Simulation summary

Sc4Pt3Ga (R-3m) by r2SCAN meta-GGA → PDOS(E_F) of scandium 3d orbitals per eV per atom of Sc 0.56, PDOS(E_F) of platinum 5d orbitals per eV per atom of Pt 0.25, PDOS(E_F) of gallium 4s orbitals per eV per atom of Ga 0.038, PDOS(E_F) of gallium 4p orbitals per eV per atom of Ga 0.33
SrRhPdBi2 (P21/m) by r2SCAN+rVV10 → PDOS(E_F) of strontium 4d orbitals per eV per atom of Sr 0.32, PDOS(E_F) of rhodium 4d orbitals per eV per atom of Rh 0.79, PDOS(E_F) of palladium 4d orbitals per eV per atom of Pd 0.22, PDOS(E_F) of bismuth 6s orbitals per eV per atom of Bi 0.040, PDOS(E_F) of bismuth 6p orbitals per eV per atom of Bi 0.44
Hf3Pd2CuZn3 (P-62m) by r2SCAN meta-GGA → PDOS(E_F) of hafnium 5d orbitals per eV per atom of Hf 1.18, PDOS(E_F) of palladium 4d orbitals per eV per atom of Pd 0.17, PDOS(E_F) of copper 3d orbitals per eV per atom of Cu 0.13, PDOS(E_F) of zinc 3d orbitals per eV per atom of Zn 0.014
monoclinic Pd8Ge2Se (C2/m, monoclinic) by r2SCAN meta-GGA → PDOS(E_F) of palladium 4d orbitals per eV per atom of Pd 0.25, PDOS(E_F) of germanium 4s orbitals per eV per atom of Ge 0.062, PDOS(E_F) of germanium 4p orbitals per eV per atom of Ge 0.30, PDOS(E_F) of selenium 4p orbitals per eV per atom of Se 0.41
monoclinic Ca3Ir2Ga4 (C2/m, monoclinic) by r2SCAN meta-GGA → PDOS(E_F) of calcium 3d orbitals per eV per atom of Ca 0.31, PDOS(E_F) of iridium 5d orbitals per eV per atom of Ir 0.36, PDOS(E_F) of gallium 4s orbitals per eV per atom of Ga 0.031, PDOS(E_F) of gallium 4p orbitals per eV per atom of Ga 0.34
cubic Sc2CoCu (Fm-3m, cubic) by r2SCAN meta-GGA → PDOS(E_F) of scandium 3d orbitals per eV per atom of Sc 0.53, PDOS(E_F) of cobalt 3d orbitals per eV per atom of Co 0.30, PDOS(E_F) of copper 3d orbitals per eV per atom of Cu 0.12
hexagonal Sc3Ir3Ge2B (P-62m, hexagonal) by r2SCAN meta-GGA → PDOS(E_F) of scandium 3d orbitals per eV per atom of Sc 0.37, PDOS(E_F) of iridium 5d orbitals per eV per atom of Ir 0.29, PDOS(E_F) of germanium 4s orbitals per eV per atom of Ge 0.008, PDOS(E_F) of germanium 4p orbitals per eV per atom of Ge 0.18, PDOS(E_F) of boron 2p orbitals per eV per atom of B 0.16
hexagonal ScAuIn (P-62c, hexagonal) by r2SCAN meta-GGA → PDOS(E_F) of scandium 3d orbitals per eV per atom of Sc 0.49, PDOS(E_F) of gold 5d orbitals per eV per atom of Au 0.042, PDOS(E_F) of indium 5s orbitals per eV per atom of In 0.018, PDOS(E_F) of indium 5p orbitals per eV per atom of In 0.19
cubic CdO (Pm-3m, cubic) by r2SCAN meta-GGA → PDOS(E_F) of cadmium 4d orbitals per eV per atom of Cd 0.005, PDOS(E_F) of oxygen 2p orbitals per eV per atom of O 0.11
tetragonal Sn4AsTe3 (P4/mmm, tetragonal) by r2SCAN+rVV10 → PDOS(E_F) of tin 5s orbitals per eV per atom of Sn 0.16, PDOS(E_F) of tin 5p orbitals per eV per atom of Sn 0.18, PDOS(E_F) of arsenic 4s orbitals per eV per atom of As 0.031, PDOS(E_F) of arsenic 4p orbitals per eV per atom of As 0.66, PDOS(E_F) of tellurium 5s orbitals per eV per atom of Te 0.020, PDOS(E_F) of tellurium 5p orbitals per eV per atom of Te 0.31
ScRh5 (Cmmm) by r2SCAN meta-GGA → PDOS(E_F) of scandium 3d orbitals per eV per atom of Sc 0.29, PDOS(E_F) of rhodium 4d orbitals per eV per atom of Rh 1.18
rhombohedral YScS2 (R-3m, rhombohedral) by r2SCAN meta-GGA → PDOS(E_F) of yttrium 4d orbitals per eV per atom of Y 0.67, PDOS(E_F) of scandium 3d orbitals per eV per atom of Sc 0.98, PDOS(E_F) of sulfur 3p orbitals per eV per atom of S 0.072
hexagonal NdAuGe (P63mc, hexagonal) by r2SCAN meta-GGA → PDOS(E_F) of neodymium 5d orbitals per eV per atom of Nd 0.51, PDOS(E_F) of gold 5d orbitals per eV per atom of Au 0.036, PDOS(E_F) of germanium 4s orbitals per eV per atom of Ge 0.007, PDOS(E_F) of germanium 4p orbitals per eV per atom of Ge 0.12
orthorhombic Sc3FeC3 (Cmcm, orthorhombic) by r2SCAN meta-GGA → PDOS(E_F) of scandium 3d orbitals per eV per atom of Sc 0.46, PDOS(E_F) of iron 3d orbitals per eV per atom of Fe 0.47, PDOS(E_F) of carbon 2p orbitals per eV per atom of C 0.19
monoclinic Na2Ag2UTe4 (C2/m, monoclinic) by r2SCAN+rVV10 → PDOS(E_F) of silver 4d orbitals per eV per atom of Ag 0.016, PDOS(E_F) of uranium 6d orbitals per eV per atom of U 0.046, PDOS(E_F) of uranium 5f orbitals per eV per atom of U 1.69, PDOS(E_F) of tellurium 5s orbitals per eV per atom of Te 0.002, PDOS(E_F) of tellurium 5p orbitals per eV per atom of Te 0.12
orthorhombic FeNiSi (Pnma, orthorhombic) by r2SCAN meta-GGA → PDOS(E_F) of iron 3d orbitals per eV per atom of Fe 0.49, PDOS(E_F) of nickel 3d orbitals per eV per atom of Ni 0.29, PDOS(E_F) of silicon 3p orbitals per eV per atom of Si 0.13
Ti2AuZn3 (Fmmm) by r2SCAN meta-GGA → PDOS(E_F) of titanium 3d orbitals per eV per atom of Ti 0.97, PDOS(E_F) of gold 5d orbitals per eV per atom of Au 0.081, PDOS(E_F) of zinc 3d orbitals per eV per atom of Zn 0.012
tetragonal YCu2Si2 (I4/mmm, tetragonal) by r2SCAN meta-GGA → PDOS(E_F) of yttrium 4d orbitals per eV per atom of Y 0.38, PDOS(E_F) of copper 3d orbitals per eV per atom of Cu 0.082, PDOS(E_F) of silicon 3p orbitals per eV per atom of Si 0.23
tetragonal Ca2Pd3CuGe4 (P-4m2, tetragonal) by r2SCAN meta-GGA → PDOS(E_F) of calcium 3d orbitals per eV per atom of Ca 0.37, PDOS(E_F) of palladium 4d orbitals per eV per atom of Pd 0.27, PDOS(E_F) of copper 3d orbitals per eV per atom of Cu 0.16, PDOS(E_F) of germanium 4s orbitals per eV per atom of Ge 0.060, PDOS(E_F) of germanium 4p orbitals per eV per atom of Ge 0.53
orthorhombic HfTaMo (Imma, orthorhombic) by r2SCAN meta-GGA → PDOS(E_F) of hafnium 5d orbitals per eV per atom of Hf 1.16, PDOS(E_F) of tantalum 5d orbitals per eV per atom of Ta 0.84, PDOS(E_F) of molybdenum 4d orbitals per eV per atom of Mo 0.52
cubic Sr4CaNb3O12 (Im-3m, cubic) by r2SCAN meta-GGA → PDOS(E_F) of strontium 4d orbitals per eV per atom of Sr 0.054, PDOS(E_F) of calcium 3d orbitals per eV per atom of Ca 0.18, PDOS(E_F) of niobium 4d orbitals per eV per atom of Nb 1.41, PDOS(E_F) of oxygen 2p orbitals per eV per atom of O 0.073
orthorhombic BaPdSb3 (Cmcm, orthorhombic) by r2SCAN+rVV10 → PDOS(E_F) of barium 5d orbitals per eV per atom of Ba 0.22, PDOS(E_F) of palladium 4d orbitals per eV per atom of Pd 0.30, PDOS(E_F) of antimony 5s orbitals per eV per atom of Sb 0.059, PDOS(E_F) of antimony 5p orbitals per eV per atom of Sb 0.40
tetragonal LaTaAsO (P4/nmm, tetragonal) by r2SCAN meta-GGA → PDOS(E_F) of lanthanum 5d orbitals per eV per atom of La 0.088, PDOS(E_F) of lanthanum 4f orbitals per eV per atom of La 0.037, PDOS(E_F) of tantalum 5d orbitals per eV per atom of Ta 1.16, PDOS(E_F) of arsenic 4s orbitals per eV per atom of As 0.021, PDOS(E_F) of arsenic 4p orbitals per eV per atom of As 0.30, PDOS(E_F) of oxygen 2p orbitals per eV per atom of O 0.051
rhombohedral Sc4CoPd2Ag (R-3m, rhombohedral) by r2SCAN meta-GGA → PDOS(E_F) of scandium 3d orbitals per eV per atom of Sc 0.56, PDOS(E_F) of cobalt 3d orbitals per eV per atom of Co 0.28, PDOS(E_F) of palladium 4d orbitals per eV per atom of Pd 0.16, PDOS(E_F) of silver 4d orbitals per eV per atom of Ag 0.072
Ba6PdPt2 (P-31m) by r2SCAN+rVV10 → PDOS(E_F) of barium 5d orbitals per eV per atom of Ba 0.45, PDOS(E_F) of palladium 4d orbitals per eV per atom of Pd 0.029, PDOS(E_F) of platinum 5d orbitals per eV per atom of Pt 0.030
orthorhombic ordered Hf0.75Ti0.25Ru (Pmmm, orthorhombic) by r2SCAN meta-GGA → PDOS(E_F) of hafnium 5d orbitals per eV per atom of Hf 0.16, PDOS(E_F) of titanium 3d orbitals per eV per atom of Ti 0.32, PDOS(E_F) of ruthenium 4d orbitals per eV per atom of Ru 0.11
LaGdIn6 (P4/mmm) by r2SCAN meta-GGA → PDOS(E_F) of lanthanum 5d orbitals per eV per atom of La 0.60, PDOS(E_F) of lanthanum 4f orbitals per eV per atom of La 0.16, PDOS(E_F) of gadolinium 5d orbitals per eV per atom of Gd 0.66, PDOS(E_F) of gadolinium 4f orbitals per eV per atom of Gd 0.076, PDOS(E_F) of indium 5s orbitals per eV per atom of In 0.11, PDOS(E_F) of indium 5p orbitals per eV per atom of In 0.31
tetragonal MgPdPt6 (P4/mmm, tetragonal) by r2SCAN meta-GGA → PDOS(E_F) of palladium 4d orbitals per eV per atom of Pd 1.02, PDOS(E_F) of platinum 5d orbitals per eV per atom of Pt 1.06
orthorhombic Cr4Ni (Fmmm, orthorhombic) by r2SCAN meta-GGA → PDOS(E_F) of chromium 3d orbitals per eV per atom of Cr 0.35, PDOS(E_F) of nickel 3d orbitals per eV per atom of Ni 1.03
tetragonal HfTaMo2 (P4/mmm, tetragonal) by r2SCAN meta-GGA → PDOS(E_F) of hafnium 5d orbitals per eV per atom of Hf 0.83, PDOS(E_F) of tantalum 5d orbitals per eV per atom of Ta 0.66, PDOS(E_F) of molybdenum 4d orbitals per eV per atom of Mo 1.41
tetragonal MgTi2NiPt2Zn2 (P-4m2, tetragonal) by r2SCAN meta-GGA → PDOS(E_F) of titanium 3d orbitals per eV per atom of Ti 0.49, PDOS(E_F) of nickel 3d orbitals per eV per atom of Ni 0.57, PDOS(E_F) of platinum 5d orbitals per eV per atom of Pt 0.12, PDOS(E_F) of zinc 3d orbitals per eV per atom of Zn 0.004
cubic Sc3PtC (Pm-3m, cubic) by r2SCAN meta-GGA → PDOS(E_F) of scandium 3d orbitals per eV per atom of Sc 0.93, PDOS(E_F) of platinum 5d orbitals per eV per atom of Pt 0.19, PDOS(E_F) of carbon 2p orbitals per eV per atom of C 0.060